V_O with 2 added H near the a-Al2O3/a-SiO2 interface, 2.1 Å into the a-Al2O3 from interface 1 by HSE06 (remark: one site in one model; this method missed its lab check) => trap energy E_T − E_V for the +2/0 transition, with respect to the a-Al2O3 valence band 3.14 eV